DFT results

Crystal	Symmetry	Case	Functional	Remark	Result
the reaction AlCpI2* → AlCpI* + I* on Al-terminated Al3Ta(110)	-	-	harmonic transition-state theory on optB88-vdW//rev-vdW-DF2	the same calculation in rev-vdW-DF2 missed its lab check on barriers	decadic logarithm of the forward rate coefficient in s⁻¹ at 200 °C 10.3; decadic logarithm of the forward rate coefficient in s⁻¹ at 300 °C 10.7; decadic logarithm of the forward rate coefficient in s⁻¹ at 400 °C 11.0; log10 of the reverse rate constant in s⁻¹ at 300 °C, per site at unit coverages 12.6; log10 of the reactive uptake coefficient per gas-surface collision at T = 300 °C 0.0
CH3CN adsorbed on Al/Co-terminated CoAl(110)	-	-	rev-vdW-DF2	-	closest C(ads)–Co(surf) contact 2.04 angstrom; closest C(ads)–Al(surf) contact 2.22 angstrom; closest N(ads)–Al(surf) contact 1.86 angstrom; closest N(ads)–Co(surf) contact 1.99 angstrom; C–H bond distance in the adsorbate 1.10 angstrom; intra-adsorbate C–C bond length 1.50 angstrom
detachment of CH3C(CH)CHC(CH2)CH3 from the Ru adatom of Ru(CH3C(CH)CHC(CH2)CH3)* on Ru(10-15), with CH3C(CH)CHC(CH2)CH3 remaining on the surface	-	-	harmonic transition-state theory on rev-vdW-DF2	this method missed its lab check on barriers; the barrier may be far too high, as the path may not begin at the reactant's lowest pose	decadic logarithm of the forward rate coefficient in s⁻¹ at 200 °C -1.4; decadic logarithm of the forward rate coefficient in s⁻¹ at 300 °C 1.2; decadic logarithm of the forward rate coefficient in s⁻¹ at 400 °C 3.1; log10 of the reverse rate constant in s⁻¹ at 300 °C, per site at unit coverages 5.0
La-substituted wurtzite Al0.83Sc0.17N (8.33% cation-site substitution)	-	stress-free, one quasi-random Al36Sc8La4N48 cell, single domain	DFT-PBEsol	not checked against measurements	piezoelectric stress constant e33 2.20 C/m2; piezoelectric stress constant e31 -0.68 C/m2; piezoelectric stress constant e15 -0.44 C/m2; e31,f -1.76 C/m2
amorphous In-Ga-Zn-O (In:Ga:Zn = 1:3:2)	-	O atom (of a hydroxyl; neighbours Ga at 1.89 Å (which has 4 O), Zn at 2.10 Å (4 O); H at 0.970 Å; 0.97 Å from the defect) at interstitial H (charge +1; as a hydroxyl; nearest metals Ga at 2.3 Å, Zn at 2.4 Å, Ga at 3.3 Å, Zn at 3.3 Å and Zn at 3.4 Å)	LAK ΔSCF on r2SCAN geometries	a learned potential made the glass; without the cell's charged background, about 0.2 eV higher per unit of positive charge	O 1s BE shift vs. mean O BE of the defect-free film 1.95 eV
amorphous SiO2 with one OH group to six Si (modelled as Si36O75H6)	-	one H2 molecule, at one cell's lowest site, centred 2.94 Å from the nearest atom of the undisturbed glass, closest contact H to O 2.71 Å	PBE0-D3(BJ) on r2SCAN+rVV10 geometries	not checked against measurements; the glass is a bond-switching model	energy of solution from the gas phase (negative if energetically favourable) -0.13 eV
GaN	P63mc	I2 stacking fault on (0001), under 2% compressive biaxial strain in the plane	HSE06 on r2SCAN geometries	not checked against measurements	fault energy per unit area 61.1 mJ/m²
bcc-W(110)/hcp-Ti(0001)/bcc-W(110) trilayer with 4 atomic layers of Ti	-	listed from the bottom up, matched at 15:14:15 surface cells, strained by up to 1.3%, close-packed rows parallel	PBEsol + Landauer transport	the same calculation in r2SCAN missed its lab check on sharp joins of pure metals; an idealized interface	area-normalized resistance 2.99 fΩ m²; average reflection probability R 72.7 %; specific Landauer conductance (per unit area) 0.2433 ×10¹⁵ S/m²
cubic cobalt disilicide	Fm-3m	fluorite-type structure, under a constant hydrostatic tension of 2 GPa, in tension along [100], other stresses relaxed, stress and strain counted from the hydrostatic state	DFT (r2SCAN)	run without spin, though a magnetic state lies lower at the highest stress	transverse strain along [010] at 1% tensile strain -0.4 %; transverse strain along [010] at 2.5% tensile strain -0.9 %; transverse strain along [010] at 5% tensile strain -1.8 %; transverse strain along [010] at 7.5% tensile strain -2.6 %; transverse strain along [010] at 10% tensile strain -3.4 %; transverse strain along [010] at 12.5% tensile strain -4.2 %
ZrO2:(Nb,N) in the polar Pca2₁ phase, 3.12% cation-site Nb and 1.56% anion-site N	-	stress-free, one quasi-random Zr31NbO63N cell, single domain, axis 1 the long one and 3 along the polarization as counted from fluorite	r2SCAN+rVV10	not checked against measurements	piezoelectric tensor component d33 -2.4 pm/V; piezoelectric tensor component d31 -3.1 pm/V; piezoelectric tensor component d32 -3.3 pm/V; piezoelectric tensor component d15 -3.4 pm/V; piezoelectric tensor component d24 8.9 pm/V; effective piezoelectric coefficient d33,f of a clamped film along c -4.36 pm/V
an extra Mo atom in amorphous Zr2Al2O7	-	charge +4, Fermi level at mid-gap, mean over cells' lowest sites	DFT (r2SCAN)	not checked against measurements; a learned potential made the glass	E_sol (ref. bulk Mo) 1.12 eV; solution energy relative to a free Mo atom -4.49 eV
additional Ru atom in organosilicate glass (SiCOH) containing one CH3 group for every three Si	-	charge 0, mean over cells	DD-PBE0 on r2SCAN geometries	not checked against measurements; the glass is a bond-switching model; a saddle is unconfirmed; a lower path may be missing	energy barrier to migrate 10 Å from the most stable site 2.17 eV
the gas-phase protolysis Ir(MeCp)(chd) + HI → Ir(chd)I + MeCpH	-	MeCpH: 1-methylcyclopentadiene, chd: 1,3-cyclohexadiene	transition-state theory with Eckart tunneling on PBE0-D3(BJ)//ωB97X-D3(BJ)	the same calculation in ωB97M-V missed its lab check on rates	log₁₀ of the rate coefficient in cm³ molecule⁻¹ s⁻¹ at 100 °C in the high-pressure limit -23.9; log₁₀ of the rate coefficient in cm³ molecule⁻¹ s⁻¹ at 200 °C in the high-pressure limit -21.8; log₁₀ of the rate coefficient in cm³ molecule⁻¹ s⁻¹ at 300 °C in the high-pressure limit -20.4; log₁₀ of the rate coefficient in cm³ molecule⁻¹ s⁻¹ at 400 °C in the high-pressure limit -19.5
a-InGaZnO4 model prepared by cooling at 270 K/ps	-	In atom (bonded to 6 O at 2.13 to 2.33 Å), defect-free, quenched sample 7	LAK on r2SCAN geometries	such values missed their lab check, which had only other elements; a learned potential made the glass	¹¹⁵In quadrupolar coupling constant C_Q -181 MHz
wurtzite AlN co-doped with Ca (25% of cation sites) and Zr (25% of cation sites)	-	stress-free, one quasi-random Al24Ca12Zr12N48 cell, uniform polarization reversal through the layered hexagonal structure	DFT (r2SCAN)	not checked against measurements	transition-state energy for polarization switching, relative to the initial polar state 118.7 meV per formula unit; energy of the switched state referenced to the as-built state, dopants staying on the same sites -6.1 meV per formula unit; half the switched polarization along c 93.0 μC cm⁻²
hydroxylated monoclinic HfO2(-111) surface (2.3 terminal OH/nm², 2.3 bridging OH/nm²)	-	C atom (bonded to H, C and N; 1.5 Å above the adsorbate-free surface's top heavy atom) of intact adsorbed imidazole, coverage 0.76 per nm²	r2SCAN on r2SCAN+rVV10 geometries	-	ground-state q_Bader(C) 0.52 e; QTAIM charge of C in the presence of the core hole, including the hole's charge -0.78 e; Bader electron gain ΔN of the adsorbate in response to core ionization (overestimates the transferred charge) 0.12